First-principles data

| formula | space group | theory | result |
|---|---|---|---|
| Pr3Ni6Si2 | Im-3m, No. 229 | r²SCAN | interband ε_2 at 0.5 eV 66; interband ε_2 at 0.75 eV 59; interband ε_2 at 1 eV 36; interband ε_2 at 1.25 eV 34; interband ε_2 at 1.5 eV 50; interband ε_2 at 2 eV 23 |
| La4ZnGaO | Cmcm, No. 63 | r²SCAN | interband ε_2 at 0.5 eV 18; interband ε_2 at 0.75 eV 32; interband ε_2 at 1 eV 35; interband ε_2 at 1.25 eV 35; interband ε_2 at 1.5 eV 27; interband ε_2 at 2 eV 18 |
| Hf3Mo2Pt | P-3m1, No. 164 | r²SCAN | interband ε_2 at 0.5 eV 120; interband ε_2 at 0.75 eV 46; interband ε_2 at 1 eV 30; interband ε_2 at 1.25 eV 33; interband ε_2 at 1.5 eV 33; interband ε_2 at 2 eV 26 |
| SrMg5Si2 | Immm, No. 71 | r²SCAN | interband ε_2 at 3 eV 20; interband ε_2 at 5 eV 3.7 |
| MgPdAg | Cm, No. 8 | r²SCAN | interband ε_2 at 0.5 eV 52; interband ε_2 at 0.75 eV 39; interband ε_2 at 1 eV 29; interband ε_2 at 1.25 eV 17; interband ε_2 at 1.5 eV 12; interband ε_2 at 2 eV 9.3 |
| Ag5Au2Bi | Immm, No. 71 | r²SCAN | interband ε_2 at 0.5 eV 87; interband ε_2 at 0.75 eV 54; interband ε_2 at 1 eV 46; interband ε_2 at 1.25 eV 31; interband ε_2 at 1.5 eV 21; interband ε_2 at 2 eV 14 |
| Rh2ZnSi | Fm-3m, No. 225 | r²SCAN | interband ε_2 at 0.5 eV 9.1; interband ε_2 at 0.75 eV 17; interband ε_2 at 1 eV 20; interband ε_2 at 1.25 eV 18; interband ε_2 at 1.5 eV 17; interband ε_2 at 2 eV 14 |
| La3AgGa2 | P4/mmm | r²SCAN | interband ε_2 at 0.5 eV 27; interband ε_2 at 0.75 eV 33; interband ε_2 at 1 eV 41; interband ε_2 at 1.25 eV 43; interband ε_2 at 1.5 eV 39; interband ε_2 at 2 eV 21 |
| YAuZn | P63/mmc, No. 194 | r²SCAN | interband ε_2 at 3 eV 5.8; interband ε_2 at 5 eV 7.1 |
| Y2PdGe6 | Amm2, No. 38 | r²SCAN | interband ε_2 at 0.5 eV 64; interband ε_2 at 0.75 eV 55; interband ε_2 at 1 eV 41; interband ε_2 at 1.25 eV 33; interband ε_2 at 1.5 eV 30; interband ε_2 at 2 eV 21 |
| Ca2Rh2In | C2/c, No. 15 | r²SCAN | interband ε_2 at 3 eV 10; interband ε_2 at 5 eV 3.6 |
| RhSi2 | Cmce, No. 64 | r²SCAN | interband ε_2 at 0.5 eV 50; interband ε_2 at 0.75 eV 41; interband ε_2 at 1 eV 22; interband ε_2 at 1.25 eV 14; interband ε_2 at 1.5 eV 15; interband ε_2 at 2 eV 12 |
| Mg2Ni3Si2 | Pmma | r²SCAN | interband ε_2 at 3 eV 9.1; interband ε_2 at 5 eV 6.7 |
| Ag5Br4Cl2 | C2/m, No. 12 | r2SCAN+rVV10 | interband ε_2 at 0.5 eV 9.8; interband ε_2 at 0.75 eV 2.9; interband ε_2 at 1 eV 2.4; interband ε_2 at 1.25 eV 1.6; interband ε_2 at 1.5 eV 0.68; interband ε_2 at 2 eV 0.27 |
| BaMgIn11 | C2/m, No. 12 | r²SCAN | interband ε_2 at 0.5 eV 151; interband ε_2 at 0.75 eV 114; interband ε_2 at 1 eV 91; interband ε_2 at 1.25 eV 59; interband ε_2 at 1.5 eV 41; interband ε_2 at 2 eV 23 |
| WGa4 | Im-3m, No. 229 | r²SCAN | interband ε_2 at 0.5 eV 14; interband ε_2 at 0.75 eV 11; interband ε_2 at 1 eV 11; interband ε_2 at 1.25 eV 10; interband ε_2 at 1.5 eV 10; interband ε_2 at 2 eV 11 |